At the r2SCAN level, intermetallic Ta8Co [#139] shows a N(EF) including spin-orbit coupling of 0.89 per eV per atom and an E_coh with spin-orbit coupling of 7.21 eV/atom.